HSE06 hybrid DFT run on H_i near the a-HfO2/a-SiO2 interface, 0.1 Å from interface 1 in a-HfO2, bonded to 1 O for q = +1 and to 1 Si for q = -1 (remark: one site in one model; a metastable level; the H stays a proton, with its electrons on the stack's own atoms; this method missed its lab check) finished: transition level above valence band of amorphous HfO2 (+1/0) = 4.93 eV, transition level below conduction band of amorphous HfO2 (+1/0) = 0.62 eV, transition level above valence band of amorphous SiO2 (+1/0) = 5.77 eV, transition level below conduction band of amorphous SiO2 (+1/0) = 1.70 eV